DFT results

- NaRbTe (F-43m): PBE+D3 mean atomic volume 43.4 A^3/atom